Computed values

At the DFT-PBE level, NaYO2 (R-3m) shows a calculated band gap of 4.25 eV.
At the mBJ level, CdSiAs2 (I-42d) (on the lattice of ZnSiAs2) shows a calculated band gap of 1.89 eV. In the lab, unstrained CdSiAs2 (chalcopyrite, I-42d) shows a band gap of 1.55 eV.
At the DFT-PBEsol level, Cu2NiCo (P4mm) (-1.2% biaxial strain in the (001) plane) shows a calculated band gap of 0.00 eV.
According to DFT-HSE06, ordered Sn0.5Si0.5O2 (Cmmm) has a calculated band gap of 3.71 eV.
According to DFT-PBE, ordered BaHg0.5Zn0.5O2 (P2) (+4.5% biaxial strain in the (100) plane) has a calculated band gap of 1.45 eV.
At the optB88-vdW level, NbAlO4 (P-4m2) (at 2 GPa) shows a calculated band gap of 2.22 eV.
According to DFT-PBE, Li2MnCr3O8 (P63mc) has a calculated band gap of 0.00 eV.
According to DFT-PBE, ZrHf2O6 (C222) has a calculated band gap of 4.57 eV.